We ran r²SCAN on CaIr2SiPb (space group I4mm) and found that its ρ is 11.04 g/cm³, its avg. NN distance rNN is 2.577 Å, its unit cell dimension a is 4.203 Å, its c-axis length is 11.23 Å and its ⟨dNN⟩ (Pb site, 5-fold coordination) is 2.757 Å.

When In2Ga2Al3N7 (space group R3m) is calculated with r²SCAN, the ρ is 5.366 g/cm³, the avg. NN distance rNN is 1.936 Å, the unit cell dimension a is 3.234 Å, the c-axis length is 56.19 Å and the ⟨dNN⟩ (N site, 4-fold coordination) is 1.992 Å.

We ran r²SCAN+D3(BJ) on GaB2N2P (space group P3m1) and found that its ρ is 3.909 g/cm³, its avg. NN distance rNN is 1.795 Å, its unit cell dimension a is 2.671 Å, its c-axis length is 20.66 Å and its mean distance between the Ga site and its first-shell neighbors is 2.102 Å.

When InGeSb (space group R-3m) is calculated with r²SCAN, the ρ is 5.494 g/cm³, the avg. NN distance rNN is 2.693 Å, the unit cell dimension a is 4.413 Å, the c-axis length is 33.24 Å and the ⟨dNN⟩ (In site, 4-fold coordination) is 2.798 Å.

We ran r²SCAN on Mg2Hg3SeTe4 (space group R3m) and found that its ρ is 6.129 g/cm³, its avg. NN distance rNN is 2.769 Å, its unit cell dimension a is 4.576 Å, its c-axis length is 55.57 Å and its ⟨dNN⟩ (Se site, 4-fold coordination) is 2.732 Å.

When CoPd5 (space group P-62m, #189) is calculated with r²SCAN, the ρ is 11.28 g/cm³, the avg. NN distance rNN is 2.699 Å, the unit cell dimension a is 4.728 Å, the c-axis length is 4.492 Å and the ⟨dNN⟩ (Co site, 12-fold coordination) is 2.727 Å.

When kesterite Cu2NiSnS4 is calculated with r²SCAN, the ρ is 4.712 g/cm³, the avg. NN distance rNN is 2.280 Å, the unit cell dimension a is 5.370 Å, the c-axis length is 10.58 Å and the ⟨dNN⟩ (Ni site, 4-fold coordination) is 2.243 Å.

We ran r²SCAN on Na4LiInO4 (space group C2, #5) and found that its ρ is 3.213 g/cm³, its avg. NN distance rNN is 2.141 Å, its unit cell dimension a is 5.400 Å, its b is 10.55 Å, its c-axis length is 5.237 Å and its β (conventional cell) is 105.9 deg.

We ran r²SCAN on Fe6BSiGe (space group P-6, #174) and found that its ρ is 7.464 g/cm³, its avg. NN distance rNN is 2.254 Å, its unit cell dimension a is 6.219 Å, its c-axis length is 2.967 Å, its average nearest-neighbor distance around Ge (CN = 9) is 2.481 Å and its average nearest-neighbor distance around Si (CN = 9) is 2.394 Å.

We ran r²SCAN on Bi3O4I (space group P4/mmm, #123) and found that its ρ is 8.793 g/cm³, its avg. NN distance rNN is 2.457 Å, its unit cell dimension a is 3.979 Å, its c-axis length is 9.756 Å and its ⟨dNN⟩ (I site, 20-fold coordination) is 3.838 Å.

Experiment gives TiTe2 (P-3m1) a density of 6.24 g/cm³. We ran r²SCAN+D3(BJ) on TiTe2 (space group R3m, #160) and found that its ρ is 6.087 g/cm³, its avg. NN distance rNN is 2.783 Å, its unit cell dimension a is 3.751 Å, its c-axis length is 20.36 Å and its ⟨dNN⟩ (Te site, 3-fold coordination) is 2.784 Å.

When SrZn (space group Cmcm, #63) is calculated with r²SCAN, the ρ is 4.052 g/cm³, the avg. NN distance rNN is 2.927 Å, the unit cell dimension a is 4.780 Å, the b is 11.45 Å, the c-axis length is 4.580 Å and the ⟨dNN⟩ (Zn site, 2-fold coordination) is 2.577 Å.

When NaHgSb (space group P4/nmm, #129) is calculated with r²SCAN, the ρ is 6.889 g/cm³, the avg. NN distance rNN is 3.055 Å, the unit cell dimension a is 4.741 Å, the c-axis length is 7.406 Å and the ⟨dNN⟩ (Hg site, 4-fold coordination) is 2.984 Å.

When BeCd4STe4 (space group Imm2, #44) is calculated with HSE06, the ρ is 5.501 g/cm³, the avg. NN distance rNN is 2.602 Å, the unit cell dimension a is 4.354 Å, the b is 22.52 Å, the c-axis length is 6.164 Å and the mean nearest-neighbour distance of Be is 2.426 Å.

We ran r²SCAN on LiLaTe2 (space group P-3m1, #164) and found that its ρ is 5.201 g/cm³, its avg. NN distance rNN is 3.148 Å, its unit cell dimension a is 4.480 Å, its c-axis length is 7.368 Å and its ⟨dNN⟩ (Li site, 6-fold coordination) is 3.120 Å.

When AlGaPN (space group I-4m2, #119) is calculated with r²SCAN, the ρ is 4.549 g/cm³, the avg. NN distance rNN is 2.294 Å, the unit cell dimension a is 4.699 Å, the c-axis length is 9.372 Å, the average nearest-neighbor distance around Ga (CN = 6) is 2.371 Å and the average nearest-neighbor distance around Al (CN = 6) is 2.326 Å.

We ran HSE06 on SnHf2SiO8 (space group Immm, #71) and found that its ρ is 7.824 g/cm³, its avg. NN distance rNN is 1.903 Å, its unit cell dimension a is 6.161 Å, its b is 6.589 Å, its c-axis length is 6.605 Å and its ⟨dNN⟩ (Hf site, 6-fold coordination) is 2.072 Å.

When K3P (space group P6/mmm, #191) is calculated with r²SCAN, the ρ is 1.308 g/cm³, the avg. NN distance rNN is 3.282 Å, the unit cell dimension a is 5.829 Å, the c-axis length is 6.397 Å and the mean distance between the K site and its first-shell neighbors is 3.342 Å.

We ran r²SCAN on AuIrS2 (space group R-3m, #166) and found that its ρ is 9.792 g/cm³, its avg. NN distance rNN is 2.319 Å, its unit cell dimension a is 3.581 Å, its c-axis length is 20.76 Å and its ⟨dNN⟩ (Au site, 2-fold coordination) is 2.303 Å.

We ran r²SCAN on MgHg2Zn5Te8 (space group P3m1) and found that its ρ is 5.962 g/cm³, its avg. NN distance rNN is 2.679 Å, its unit cell dimension a is 4.426 Å, its c-axis length is 29.11 Å and its ⟨dNN⟩ (Te site, 4-fold coordination) is 2.719 Å.

When CdSiBi2 (space group I-42d, #122) is calculated with r²SCAN, the ρ is 6.891 g/cm³, the avg. NN distance rNN is 2.751 Å, the unit cell dimension a is 6.576 Å, the c-axis length is 12.45 Å and the ⟨dNN⟩ (Si site, 4-fold coordination) is 2.702 Å.

When Hf5Ni (space group P4/mmm) is calculated with r²SCAN, the ρ is 13.12 g/cm³, the avg. NN distance rNN is 2.938 Å, the unit cell dimension a is 3.156 Å, the c-axis length is 12.09 Å and the ⟨dNN⟩ (Ni site, 12-fold coordination) is 2.887 Å.

When Ta3NbCo2 (space group Fmm2, #42) is calculated with r²SCAN, the ρ is 13.61 g/cm³, the avg. NN distance rNN is 2.561 Å, the unit cell dimension a is 4.975 Å, the b is 8.651 Å, the c-axis length is 8.543 Å and the ⟨dNN⟩ (Nb site, 15-fold coordination) is 2.973 Å.

We ran r²SCAN on Al7P5Sb2 (space group R3m, #160) and found that its ρ is 3.047 g/cm³, its avg. NN distance rNN is 2.408 Å, its unit cell dimension a is 4.007 Å, its c-axis length is 69.06 Å and its ⟨dNN⟩ (Al site, 4-fold coordination) is 2.462 Å.